Computed values

HSE06 hybrid DFT gives Pd$_{2}$MgAl (P4/mmm) (remark: doubtful: it includes the strain energy of another functional's geometry) a ΔH$_{mix}$ relative to PdAl (Pm-3m) and PdMg (Pm-3m) of -13.50 meV per atom.